According to r²SCAN, LiSc(CN₂)₂ [C2/m] has a theoretical density of 2.42 g/cm3, an E_hull (compound itself excluded from the hull) of 8 meV/atom and an energy of cohesion of 5.85 eV/atom.
At the r²SCAN level, K₂Mg(TeO₃)₂ [R-3m] shows a theoretical density of 4.11 g/cm3, an E_hull (compound itself excluded from the hull) of 33 meV/atom and an energy of cohesion of 4.00 eV/atom.
At the r²SCAN level, Hf₃Rh₃Ge₂As [P-62m] shows a theoretical density of 12.04 g/cm3, an energy of cohesion of 6.05 eV/atom and a DOS at the Fermi level of 0.491 per eV per atom.
According to r²SCAN, Li₂PdCu [P-6m2] has a theoretical density of 5.72 g/cm3, an E_hull (compound itself excluded from the hull) of 96 meV/atom, an energy of cohesion of 2.95 eV/atom and a DOS at the Fermi level of 0.32 per eV per atom.
At the r²SCAN level, NaAgWO₄ [P2₁] shows a theoretical density of 5.88 g/cm3, an E_hull (compound itself excluded from the hull) of 53 meV/atom and an energy of cohesion of 5.15 eV/atom.
According to r²SCAN, SrAg₅ [P6/mmm] has a theoretical density of 8.01 g/cm3, an E_hull (compound itself excluded from the hull) of -34 meV/atom and a DOS at the Fermi level of 0.38 per eV per atom. Measurements on it find a density of 8.16 g/cm³ (hexagonal).
At the r²SCAN level, PdBi [P6₃/mmc] shows a theoretical density of 11.57 g/cm3, an E_hull (compound itself excluded from the hull) of -47 meV/atom, an energy of cohesion of 3.49 eV/atom and a DOS at the Fermi level of 0.42 per eV per atom. In experiments on it, the density is 11.88 g/cm³ (sobolevskite, X-ray density).
At the r2SCAN+rVV10 level, RbCu₄Se₃ [Cmcm] shows a theoretical density of 5.71 g/cm3, an energy of cohesion of 3.62 eV/atom and a DOS at the Fermi level of 0.414 per eV per atom.
At the r²SCAN level, RbGa7 [R-3m] shows a theoretical density of 5.30 g/cm3, an E_hull (compound itself excluded from the hull) of -37 meV/atom, an energy of cohesion of 2.73 eV/atom and a DOS at the Fermi level of 0.20 per eV per atom.
According to r2SCAN+rVV10, Ir₂Pt₂Be₅ [I4/mmm] has a theoretical density of 14.18 g/cm3, an E_hull (compound itself excluded from the hull) of 1 meV/atom, an energy of cohesion of 5.90 eV/atom and a DOS at the Fermi level of 0.19 per eV per atom.
At the r²SCAN level, LaSbO2Se [I4mm] shows a theoretical density of 6.62 g/cm3, an E_hull (compound itself excluded from the hull) of 109 meV/atom and an energy of cohesion of 5.13 eV/atom.
According to r2SCAN+rVV10, ZrGeTe₃Se [Pmn2₁] has a theoretical density of 5.64 g/cm3, an E_hull (compound itself excluded from the hull) of 23 meV/atom and an energy of cohesion of 4.06 eV/atom.
According to r2SCAN+rVV10, Cs2AgPS4 [C2] has a theoretical density of 3.63 g/cm3, an E_hull (compound itself excluded from the hull) of 32 meV/atom and an energy of cohesion of 3.47 eV/atom.
According to r2SCAN+rVV10, LaSiBi [Cmcm] has a theoretical density of 7.47 g/cm3, an energy of cohesion of 4.60 eV/atom and a DOS at the Fermi level of 0.294 per eV per atom.
According to r²SCAN, Ho₃GaC [Pm-3m] has a theoretical density of 8.62 g/cm3, an E_hull (compound itself excluded from the hull) of -48 meV/atom and a DOS at the Fermi level of 0.07 per eV per atom.
At the r2SCAN+rVV10 level, RbNaTiO3 [C2/c] shows a theoretical density of 3.86 g/cm3, an E_hull (compound itself excluded from the hull) of -20 meV/atom and an energy of cohesion of 5.28 eV/atom.